Computed values

Formula  Space group  Functional  Result
cubic double perovskite strontium chromium rhenium oxide  -  r2SCAN+U  DOS at E_F 0.26 per eV per atom
C12H22Co5O14  P-1  r2SCAN+rVV10  ⟨q_Bader⟩(Co) 1.40 e; ⟨q_Bader⟩(H) 0.17 e; ⟨q_Bader⟩(C) 0.57 e; ⟨q_Bader⟩(O) -1.26 e
NiCo  No. 5  r2SCAN  worst-axis ρ_0λ 9.22 ×10⁻¹⁶ Ω m²; spin polarization of the current 76 %
ε-vanadyl phosphate  No. 9  r2SCAN shifted to the HSE06 gap  long-wavelength limit of the optical refractive index n_∞ 2.05; optical dielectric constant 4.20; n(589 nm) 2.15; birefringence Δn at long wavelengths 0.072; Δn(589 nm) 0.069; Abbe number 14
VBaO₃Cl  No. 62  r2SCAN  number of electrons in occupied 5p states per Ba atom 6.0; DOS-weighted average of E − E_VBM over occupied Ba 5p states -10.05 eV; number of electrons in occupied 3d states per V atom 2.9; DOS-weighted average of E − E_VBM over occupied V 3d states -3.44 eV; number of electrons in occupied 2p states per O atom 4.8; DOS-weighted average of E − E_VBM over occupied O 2p states -2.36 eV
Hf₄C₃N  No. 221  r2SCAN  C_abs/V of a small sphere in water (400–700 nm) 15 μm²/μm³; C_abs/V of a small sphere in water (700–1350 nm) 12 μm²/μm³
Ga₆CuNi₅  No. 65  r2SCAN  bare intraband plasma frequency ħω_p 6.61 eV; smallest principal Drude plasma energy ħω_p 6.20 eV; lowest plasmon energy ħω_pl 17.27 eV; solar absorptance of an opaque sample 38 %; visible light transmittance of a 10 nm film 29 %; width of the hyperbolic region 0.00 eV
BaLiB₃S₆  No. 9  r2SCAN  energy separation between the two highest valence bands 0.01 eV